First-principles data

rock-salt NbN(100) on SiGe(110); r2SCAN+rVV10 with HSE06 band edges (remark: this method failed a lab check: a barrier's change between two metals on one substrate); electron Schottky barrier: 1.07 eV; hole Schottky barrier: -0.06 eV
ScRh₃/3C-SiC(001); r2SCAN with HSE06 band edges (remark: this method failed its lab check); electron Schottky barrier: 0.40 eV; hole Schottky barrier: 1.82 eV
amorphous Al0.8Nb0.2O1.7 on GaN; r2SCAN with hybrid band edges (remark: a learned potential made the glass; this method failed a lab check: barrier for electrons); conduction band lineup (Al₀.₈Nb₀.₂O₁.₇ measured from GaN): 2.106 eV
substitutional C on the Si site at the NiSi(010)/Si(001) interface, 1.69×10¹⁴ cm⁻²; HSE (remark: another sort of site lies lower; an idealized interface; the same calculation in r2SCAN failed its lab check); n-type Schottky barrier height: 0.70 eV; φ_B,p: 0.45 eV
Zr(0001)/LiYF₄(112) interface; r2SCAN+rVV10 with HSE06 band edges; electron Schottky barrier: 3.19 eV
PtSb(101̄0) on YOF(0001); r2SCAN+rVV10 with HSE06 band edges (remark: this method failed a lab check: a barrier's change between two metals on one substrate); electron Schottky barrier: 3.73 eV; hole Schottky barrier: 2.93 eV
ML MoS₂ with an amorphous Al₂O₃ overlayer; r2SCAN with hybrid band edges (remark: a learned potential made the glass; this method failed its lab check); conduction band lineup (Al₂O₃ measured from MoS₂): 2.238 eV; valence band lineup (MoS₂ measured from Al₂O₃): 2.924 eV
WSi₂/Si(001), with As segregation; r2SCAN with HSE06 band edges (remark: this method failed its lab check); electron Schottky barrier: 0.44 eV; hole Schottky barrier: 0.68 eV
ScRh/H-terminated diamond(110); r2SCAN with HSE06 band edges (remark: this method failed its lab check); electron Schottky barrier: 4.66 eV; hole Schottky barrier: 0.64 eV
NiSb on GaN(000-1); r2SCAN with HSE06 band edges (remark: this method failed its lab check); electron Schottky barrier: 1.20 eV; hole Schottky barrier: 1.95 eV
Nb₃Ga₂/InGaAs₂(001); r2SCAN with HSE06 band edges (remark: this method failed its lab check); electron Schottky barrier: 0.05 eV; hole Schottky barrier: 0.47 eV
ZrH/β-Ga₂O₃(001); r2SCAN with HSE06 band edges (remark: this method failed its lab check); electron Schottky barrier: -0.16 eV; hole Schottky barrier: 4.34 eV